formula	symmetry	case	theory	result
Au3Sn2	Fdd2	-	MACE-MPA-0 (machine-learned potential)	average volume per atom 22 Å3/atom
(110) monoclinic Au5 Ta1 surface	C2/m	thickness t = 8.3 Å	hybrid DFT (HSE06)	D(E) averaged from about 0.2 eV below to about 0.2 eV above E$_{F}$ 0.385 states/eV per atom
SnTeS4	Pmn21	sheet, 2 layers	r2SCAN+D3(BJ)	mean NN distance 2.594 Å; thickness t measured between outermost atomic centres 9.012 Å; average interlayer spacing 5.967 Å
BaGaP2O8	C2/m	neutral P interstitial, 36-atom cell	DFT (r2SCAN)	largest displacement magnitude among host-lattice atoms 0.446 Å